r²SCAN run on HfZr2Ru3 intermetallic (space group #123) finished: imaginary part of the dielectric constant due to interband transitions at 3 eV = 18, imaginary part of the dielectric constant due to interband transitions at 5 eV = 15
r2SCAN+SOC run on AsBr6CdCs (space group #149) finished: valence-band spin splitting Δv = 61 meV, CB spin splitting = 130 meV
r2SCAN+rVV10 shifted to the HSE06 gap run on thallium zinc bromide (Tl2ZnBr4) (space group #11) finished: refractive index n (λ → ∞) = 2.08, high-frequency relative permittivity = 4.32, 589 nm refractive index = 2.16, long-wavelength Δn = 0.092, birefringence at a wavelength of 589 nm = 0.106, Vd = 19
r²SCAN run on ErPdGa intermetallic (space group #62) finished: imaginary part of the dielectric constant due to interband transitions at 3 eV = 9.0, imaginary part of the dielectric constant due to interband transitions at 5 eV = 7.5